## Ge dangling bond (backed by two Si and one Ge) with added F near the interface of SiO2 on relaxed Si0.25Ge0.75(001), 0.9 Å from interface 1 on the Si$_{0.25}$Ge$_{0.75}$ side
HISS results
remark: one site in one model; shallow levels aren't counted; a lower structure may be missing
charge state stable throughout the band gap of Si$_{0.25}$Ge$_{0.75}$: 0.00 e